Simulation summary

| compound | space group | method | result |
|---|---|---|---|
| V3W2Mo | Cmmm | r²SCAN | C_abs/V of a small sphere in water (400–700 nm) 11 μm²/μm³; C_abs/V of a small sphere in water (700–1350 nm) 4.3 μm²/μm³ |
| C₂₄H₂₀I₈N₂ | P-1 | r2SCAN+rVV10 | nitrogen electric field gradient (Vzz) -2.63 ×10²¹ V/m²; electric field gradient asymmetry η at the nitrogen nucleus 0.24; size of the N NMR quadrupolar coupling CQ 1.30 MHz; highest nuclear quadrupole resonance frequency of nitrogen 1.05 MHz |
| V₂Eu₃O₈ | C2 | r2SCAN shifted to the HSE06 gap | refractive index n for 589 nm light polarised normal to (001) 1.09; na(589 nm) 1.11; index of refraction along b at a wavelength of 589 nm 1.25 |
| IrSc₂Ge₂ | P4/mbm | r²SCAN | shortest Ge–Ge bond length 2.50 angstrom; shortest Ir–Ge bond length 2.51 angstrom; shortest Sc–Ge bond length 2.71 angstrom |